Computed values

Within PBEsol, monoclinic Ca2Mn2SbAsH2 (P21/m, monoclinic) (2/2 superlattice) (remark: not the ground state) is found to have a mean bond length at the As site for 4-fold coordination of 2.395 Å and a mean bond length at the Sb site for 4-fold coordination of 2.549 Å.
monoclinic AgGa3AsPSe2 (Pm, monoclinic) (2/2 superlattice) was studied in HSE06, where its mean bond length at the As site for 4-fold coordination equals 2.441 Å and its mean bond length at the P site for 4-fold coordination equals 2.381 Å.
orthorhombic SrMg2AsP (Cmme, orthorhombic) (2/2 superlattice) was studied in HSE06, where its mean bond length at the As site for 4-fold coordination equals 2.646 Å.
monoclinic UAs2O6 (C2/m, monoclinic) was studied in r2SCAN+D3(BJ), where its mean bond length at the As site for 4-fold coordination equals 1.943 Å.
orthorhombic BaCoRhAsP (C222, orthorhombic) (2/2 superlattice) was studied in r2SCAN, where its mean bond length at the As site for 4-fold coordination equals 2.390 Å.
monoclinic InAl2NAsP (Pm, monoclinic) (1/1 superlattice) was studied in r2SCAN, where its mean bond length at the As site for 4-fold coordination equals 2.427 Å and its mean bond length at the P site for 4-fold coordination equals 2.372 Å.